Computed values

Crystal, Symmetry, Theory, Result
Cu₆InZn, "P-6m2, No. 187", r2SCAN, Cu 3d electron count per atom (filled states) 9.8; barycentre of the filled part of the Cu 3d band referenced to the Fermi energy -3.24 eV; Zn 3d electron count per atom (filled states) 10; barycentre of the filled part of the Zn 3d band referenced to the Fermi energy -7.59 eV; In 5s electron count per atom (filled states) 1.3; barycentre of the filled part of the In 5s band referenced to the Fermi energy -6.82 eV
Cr₂NiRu, "P4/mmm, No. 123", r2SCAN, ⟨ε2^inter⟩ (800–2500 nm) 46
RuSiTa, "Ima2, No. 46", r2SCAN, atomic volume 14.5 A^3/atom
TiRhSi, P21/m, r2SCAN, calculated bandgap energy 0.00 eV
InMg₃Rh₂, "Cmmm, No. 65", r2SCAN, atomic volume 17.0 A^3/atom
Hf₃IrNi₂, "Cmmm, No. 65", r2SCAN, Im ε_inter at ħω = 3 eV 11; Im ε_inter at ħω = 5 eV 12
BiGa₂S₄, "P4/nnc, No. 126", r2SCAN, "K/G 1.24; compressional wave velocity 3.36 km/s; transverse sound velocity 2.10 km/s; average sound velocity 2.31 km/s; ΘD 235 K; κph,min 0.49 W/(m K)"
S₇Sr₃Th, "Imm2, No. 44", r2SCAN+rVV10, ΔEf -1.99 eV per atom